Calculated properties

Compound & Symmetry & System & Theory & Result \\
\hline
Ru$_2$LaGeN (100) & Cmcm & 5.9 Å thick film & EV93 & E$_{vac}$ − E$_F$ 3.36 eV \\
ZnAu$_2$PtBa$_6$ & R3 & Va$_{Ba}^{0}$ center (site 1 of 2), 30-atom host supercell, chemical potentials taken from the elemental phases & r²SCAN & formation energy E$_f$ 1.46 eV \\
BiPu$_2$Sb & P4/mmm & - & PET-OMat-S (machine-learned potential) & average volume per atom 31.9 Å^3/atom \\
La2AuZnSi2 & P-6m2 & - & PET-OMAD-S (machine-learned potential) & arithmetic mean of the Voigt and Reuss shear moduli 43.59 GPa; E$_{Hill}$ 111.6 GPa; elastic modulus C$_{11}$ 164.4 GPa; elastic modulus C$_{12}$ 66.97 GPa; elastic modulus C$_{13}$ 59.10 GPa; elastic modulus C$_{33}$ 93.81 GPa \\